Calculated properties

Compound  Symmetry  System  Theory  Remark  Result
cubic Mo  Im$\bar{3}$m  cleavage along a (100) plane decorated with He interstitials, He at the cleaved surface after relaxation, He areal density 2.52 nm⁻², i.e. 1 per 4 in-plane primitive cells, uncharged cell, interlayer spacing 1.58 Å at the cut  r2SCAN meta-GGA  r2SCAN probably overstates the clean faces' magnetism  work function (of the face with He) 4.0 eV
SiC  P63mc  O on C's site at the single Shockley stacking fault (3,1) on (0001), 4H polytype, Zhdanov numbers counted towards the Si face, charge 0  HSE06 on r2SCAN geometries (VASP)  not checked against measurements; a lower structure may be missing  segregation energy (on the site nearest the fault plane, negative if bound, from the bulk's cubic site) -0.015 eV; segregation energy (on the lowest site near the fault, negative if bound, from the bulk's cubic site) -0.039 eV
diamond (C)  -  B substitutional paired with interstitial H ($\mathrm{B_{C}}$–$\mathrm{H_{i}}$), total magnetic moment 0 μB for q = 0 and 1 μB for q = -1  HSE06 hybrid DFT  the pair isn't bound at some charges; one vibration describes it poorly; such values missed their lab check  Huang Rhys factor (charge 0, from the geometry of charge -1) 9.8; effective phonon energy (charge 0, along the 0/-1 configuration coordinate) 165 meV; effective phonon energy (charge -1, along the 0/-1 configuration coordinate) 140 meV
Cl on an outer site of S in free-standing monolayer TiS3  -  -  HSE06 hybrid DFT  -  highest stable charge 1 e; lowest stable charge -1 e
O adsorbed on clean Au(111), coverage 1.1 nm⁻²  -  removal of one surface atom as AuO(g), periodic surface cell, 0.87 nm² in area  rev-vdW-DF2//r2SCAN+rVV10  not checked against measurements; an upper bound  removal energy (at the easiest site found, with any ligands taken from the surface) 4.48 eV
Si$_4$O$_5$N$_2$ glass  -  reaction Si-N + HBr → Si-Br + H-N of one molecule with one Si-N bond, minimum over the sampled bonds of this type  rev-vdW-DF2 on r2SCAN+rVV10 geometries  barely checked against measurements; a learned potential made the glass; probably about 0.2 eV too low, to judge by coupled cluster on molecules; the attacked bond doesn't fully break  transition-state energy (relative to the free gas and the empty glass) -0.17 eV
zinc-blende SiGe  F-43m  Nb on Si's site, an ordered alloy, charge -1, spin 1, about Td symmetry, nucleus: Nb with 4 Ge at 2.53 Å, part of the defect and with the most spin  DD-PBE0 on HSE06 geometries  transition-metal guests' couplings missed their lab check; much of the isotropic part may be the PAW potential's error; the PAW potential put a test molecule's isotropic part far off; the orbital term is left out, and may be large  isotropic ⁹³Nb hyperfine coupling a -15.5 MHz
hydrolysis of the Si–O bond in the SiO$_2$ cluster model Si(OH)$_2$F-OSiH$_3$ by H2O in aqueous solution  -  in neat water with 2 additional explicit waters, associative route  DLPNO-CCSD(T)/CBS//B3LYP-D4 plus ωB97M-V/SMD solvation  this method missed its lab check  Gibbs energy barrier at 25 °C (largest rise from the reactants or any minimum reached first) 74.6 kJ/mol; log10 of the Eyring rate per bond in s⁻¹ (25 °C, in pure water) -0.3
Ti on Al's site in a stack of amorphous Al2O3 between TiN(001) electrodes with 5.2 more O per nm²  -  9.4 Å from the electrode's outer plane at interface 1, in the amorphous Al2O3, at a site bonded to 4 O, 8.6×10¹³ per cm²  LAK  one site in one model; includes a wider rearrangement of the stack; a lone defect's would differ; not checked against measurements  formation energy at the electrode's Fermi level (against hcp Ti and fcc Al) 0.28 eV
Nb adatom at a close-packed Ir(100) step  -  -  transition-state theory on PBEsol with r2SCAN+rVV10's prefactor  the same calculation in r2SCAN+rVV10 missed its lab check on barriers  rate per path of descending the step by a hop (25 °C) 3.3e-22 s⁻¹; rate per path of descending the step by a hop (100 °C) 2.1e-15 s⁻¹; rate per path of descending the step by a hop (250 °C) 1.3e-07 s⁻¹; rate per path of descending the step by a hop (400 °C) 0.0025 s⁻¹
α-cristobalite SiO2(101) with 4.9 single silanols per nm²  -  band of the bend of CH bonded to two C and O (2 modes per cell) at the reacting site after the step O-HfCl3* + iPrOH → O-HfCl2(OiPr)* + HCl (earlier: HfCl4 binds at O-H and loses Cl as HCl), 1.6 nm² cell  r2SCAN+rVV10  not checked against measurements; the product may have lower forms  infrared intensity (per cell, field normal to the surface) 0.7 km/mol
the reaction RuF4* → RuF3* + F* on Al/Ru-terminated RuAl(110)  -  -  rev-vdW-DF2  this method puts whole depositions too far uphill  reaction energy (each species adsorbed separately) -0.66 eV
the reaction Ta(CH3O)4(NH)* → Ta(CH3O)3(NH)* + CH3O* on N-terminated ε-TaN(10-11)  -  -  harmonic transition-state theory on rev-vdW-DF2  this method missed its lab check on barriers; the barrier may be too low, as DFT didn't follow the whole path  log10 of the forward rate constant in s⁻¹ (200 °C) 12.3; log10 of the forward rate constant in s⁻¹ (300 °C) 12.5; log10 of the forward rate constant in s⁻¹ (400 °C) 12.6; log10 of the backward rate constant in s⁻¹ (300 °C, per site at unit coverages) 1.5
perovskite CaTiO3 with 2 In for Ti and 1 O vacancy in 8 formula units  -  lowest arrangement found, stress-free, space group P1, pseudocubic axes a ≤ b ≤ c  r2SCAN+rVV10  this method missed its lab check; the cell is polar, so this may be a frozen ferroelectric's response  soft-mode frequency along a 98 cm-1; soft-mode frequency along b 95 cm-1; soft-mode frequency along c 80 cm-1; soft-mode share of the ionic permittivity along a 0.19; soft-mode share of the ionic permittivity along b 0.15; soft-mode share of the ionic permittivity along c 0.14
h-BN  P63/mmc  Mg on B's site next to interstitial H, at the measured lattice, charge +1, spin 1/2, about C1 symmetry, nucleus: Mg with 4 N at 1.96 to 2.12 Å and 1 H at 2.12 Å, part of the defect, 2.0 Å from the atom with the most spin  HSE06 hybrid DFT  the isotropic part lacks core polarization  isotropic ²⁵Mg hyperfine coupling a 8.26 MHz; axial ²⁵Mg hyperfine coupling b (A∥ = a + 2b) -0.58 MHz
intermediate in the aqueous cleavage of the Si-O bond of Si(CH3)(OH)2-OSi(OH)3 (a cluster model of a low-k organosilicate) by HO2⁻ (keeping its O-O bond)  -  3 further explicit waters, etchant at 1 mol/L, associative path; at this point: adduct  ωB97M-V/SMD//B3LYP-D4  -  Si-O Wiberg bond order (bond to the leaving group) 0.66; intrinsic atomic orbital charge on the central Si 1.78 e; intrinsic atomic orbital charge on the leaving O -1.02 e
ZB GaAs  -  interstitial Ti ($\mathrm{Ti_{i}}$), charge +2, spin 1, about C3v symmetry, nucleus: As with 4 Ga at 2.49 to 2.56 Å and 1 Ti at 2.80 Å, 2.8 Å from the atom with the most spin, mean of 3 alike  HSE06 hybrid DFT  the isotropic part lacks core polarization; in a test radical the isotropic part was over 25% off the all-electron value  isotropic ⁷⁵As hyperfine coupling a -9.30 MHz; axial ⁷⁵As hyperfine coupling b (A∥ = a + 2b) 3.83 MHz
shorted metal-ferroelectric-metal structure of Pca2_1 Hf$_{0.5}$Zr$_{0.5}$O$_2$(001) with W(110) as top and bottom electrodes  -  thickness 8 cation planes, ordered alloy, bcc W electrodes strained onto the film, abrupt single-domain, P with respect to cubic fluorite, top interface with its first electrode layer replaced by Pt, P directed away from the top  LDA on r2SCAN+rVV10 geometries  not checked against measurements; an electrode reconstructed  out-of-plane electric field in the film (negative if it opposes the polarization) -1.1 MV/cm
amorphous InGaZnO_x (In/Ga/Zn molar ratio 4/1/1)  -  O atom (bonded to 1 In and 2 Ga; 2.74 Å from the defect) at interstitial H (charge +1; as a hydroxyl; nearest metals Ga at 2.6 Å, In at 2.6 Å, In at 2.8 Å, In at 3.0 Å and In at 3.3 Å)  r2SCAN meta-GGA  not checked against measurements; a learned potential made the glass; the structure isn't a minimum in HSE06; includes a lasting rearrangement of the glass; without the cell's charged background, about 0.2 eV higher per unit of positive charge; with the core hole its sign may differ  initial-state O 1s binding-energy shift (relative to its element's mean in the defect-free film) 0.62 eV; initial-state O 1s binding-energy shift (relative to the same atom without the defect) 0.37 eV
first intermediate on the OH⁻ route, with N(CH$_3$)$_4$⁺, for aqueous cleavage of the Si–N bond of Si(CH$_2$SiH$_3$)(OH)$_2$–NHSiH$_3$ (cluster model of SiCN)  -  3 further explicit waters, etchant at 1 mol/L, its parts already together, associative path; at this point: adduct  ωB97M-V/SMD//B3LYP-D4  -  Si-N Wiberg bond order (bond to the leaving group) 0.73; intrinsic atomic orbital charge on the central Si 1.72 e; intrinsic atomic orbital charge on the leaving N -1.17 e
amorphous gallium zinc oxide (Ga:Zn = 1:2 in atomic ratio) with interstitial fluorine  -  -  HSE06 hybrid DFT  a learned potential made the glass; not checked against measurements; a lower hop is often missed; one hop doesn't show how mobile it is  standard deviation over sites of the lowest single-hop barrier (charge -1, F moves to another place) 0.37 eV
Pca2₁ Hf$_{0.5}$Zr$_{0.5}$O$_2$ with 12.5% Ce on the cation sites  -  (111) layer, +2% biaxial strain, one quasi-random Hf$_{14}$Zr$_{14}$Ce$_4$O$_{64}$ structure, lowest polarization-inversion path found with no constraint on the path, 32 formula units  r2SCAN meta-GGA  not checked against measurements  switching barrier 17.4 meV per formula unit
gaseous SiFClBrI  -  name: bromochlorofluoroiodosilane  G0W0@ωB97X-D3(BJ)//ωB97X-D3(BJ)  -  binding energy of occupied level 1 (counted from the highest, with levels of like energy grouped) 10.5 eV; binding energy of occupied level 2 (counted from the highest, with levels of like energy grouped) 11.7 eV; binding energy of occupied level 3 (counted from the highest, with levels of like energy grouped) 12.2 eV; binding energy of occupied level 4 (counted from the highest, with levels of like energy grouped) 13.0 eV; binding energy of occupied level 5 (counted from the highest, with levels of like energy grouped) 13.6 eV; binding energy of occupied level 6 (counted from the highest, with levels of like energy grouped) 14.1 eV
reaction Co(acac)2* → Co(CH3C(O)CHC(CH2)O)(acac)* + H* on Si-terminated CoSi2(111) precovered with 2.7 N(CH3)2 per nm²  -  1.49 nm² cell, acac: acetylacetonate  RPBE//rev-vdW-DF2  the reactant is unbound in this method, so this means little  activation barrier from the adsorbed reactant 1.07 eV
ScF3(100) at its fivefold site  -  ligand transfer F* + CCl4 → Cl* + CFCl3, which hands Cl to a top Sc atom (originally bonded to 5 F), 1.62 nm² cell  r2SCAN+rVV10  this method missed its lab check on barriers; the saddle may be that of another motion  activation barrier (from the adsorbed state) 0.78 eV; transition-state energy (relative to the separated reactants) 0.08 eV; reverse barrier (from the adsorbed products) 0.56 eV; overall barrier (largest rise from any state to a later one, desorption included) 0.78 eV
the aqueous cleavage of the Ge-Ge bond of Ge(OH)2F-GeH3 (a cluster model of germanium) by F⁻  -  3 further explicit waters, etchant at 1 mol/L, associative path  r2SCAN-D4/SMD//B3LYP-D4  this method missed its lab check; the change with temperature is unreliable; B3LYP-D4 and ωB97M-V disagree, so the saddle may be misplaced; a lower path may exist; ωB97M-V's barriers for Ge and SiGe are far above those from measured etch rates  log10 of the Eyring rate per bond in s⁻¹ (80 °C, 1 mol/L of etchant) -8.0
monoclinic ZrO$_2$  -  Y substitutional on Zr (YZr), charge 0, spin 1/2, about C1 symmetry, nucleus: Zr with 7 O at 2.05 to 2.25 Å, 2.17 Å from the atom with the most spin  r2SCAN on HSE06 geometries  a lower, rearranged state exists; the isotropic part is numerically unsure by about 3 MHz; the isotropic part lacks core polarization; in a test radical the isotropic part was over 25% off the all-electron value  isotropic ⁹¹Zr hyperfine coupling a 8.12 MHz
amorphous InGaZnO_x (In/Ga/Zn molar ratio 3/2/1)  -  O atom (bonded to 2 In and 2 Ga; to 2 In and 1 Ga without the defect; 2.86 Å from the defect) at an O vacancy holding one H (charge -1; as H on metal; the missing O was bonded to 2 In, 1 Ga and 1 Zn; nearest metals Zn at 1.8 Å, Ga at 2.0 Å, In at 2.2 Å, In at 2.6 Å and In at 3.3 Å)  r2SCAN meta-GGA  not checked against measurements; a learned potential made the glass; it may ionize in a larger cell; metals trap two of the electrons, and in HSE06 such forms are almost never as stable as charge +1; includes a lasting rearrangement of the glass; without the cell's charged background, about 0.2 eV higher per unit of positive charge; with the core hole its sign may differ  initial-state O 1s binding-energy shift (relative to its element's mean in the defect-free film) -0.05 eV; initial-state O 1s binding-energy shift (relative to the same atom without the defect) 0.03 eV
amorphous InGaZnO_x (In/Ga/Zn molar ratio 2/3/1)  -  Ga atom (neighbours O at 1.88, 1.91, 1.98 and 2.06 Å; H at 1.70 Å; nearest metal Ga at 3.25 Å; 1.7 Å from the defect) at interstitial H (charge -1; as H on metal; nearest metals Ga at 1.7 Å, In at 2.2 Å, Ga at 2.8 Å, Zn at 2.9 Å and In at 3.0 Å)  LAK on r2SCAN geometries  such values missed their lab check; a learned potential made the glass; usually not the lowest form at this charge; includes a lasting rearrangement of the glass  quadrupole coupling C_Q of ⁷¹Ga -17.6 MHz; field-gradient asymmetry η 0.40
F⁻-induced scission of the Zr–O bond of Zr(OH)$_3$-OSi(OH)$_3$ (a model cluster for Zr silicate) in water  -  3 added explicit waters, c(etchant) = 1 mol/L, via initial addition of the new group to the metal  ωB97M-V/C-PCM//B3LYP-D4  this method missed its lab check; the change with temperature is unreliable; the metal has fewer neighbors than in many solids, so may react far more easily than its film; the metal may hold too few waters; ωB97M-V's barriers on metals are below measured ones; forms with a further bridge, which can be much lower, were left out  log10 of the Eyring rate per bond in s⁻¹ (80 °C, 1 mol/L of etchant) 4.6
adsorbed Pt monomer at a type-B step (triangular microfacet) on Co(0001)  -  -  transition-state theory on RPBE  the same calculation in r2SCAN+rVV10 missed its lab check on barriers; the adatom is metastable, as it's lower once it enters or rearranges the surface  rate per path of hopping on the terrace (25 °C) 1.6e+10 s⁻¹; rate per path of hopping on the terrace (100 °C) 4e+10 s⁻¹
interstitial H in amorphous In-Ga-Sn-Zn oxide (In:Ga:Sn:Zn = 2:1:1:2)  -  145-atom sample no. 4  r2SCAN meta-GGA  a learned potential made the glass; the activation energy is too high, to judge by measurements on In-Ga-Zn oxides  long-range migration barrier from the deepest site (charge +1) 1.29 eV